DFT results

r2SCAN+rVV10 run on CsBeInI4 in P21/m finished: calculated lowest direct energy gap with spin–orbit effects = 2.80 eV
r²SCAN run on CsPbF5 in Imma finished: calculated lowest direct energy gap with spin–orbit effects = 3.78 eV
r2SCAN+rVV10 run on Cs4SbBr in C2/c finished: calculated lowest direct energy gap with spin–orbit effects = 0.56 eV
r²SCAN run on RaMoN3 in C2/m finished: calculated lowest direct energy gap with spin–orbit effects = 0.78 eV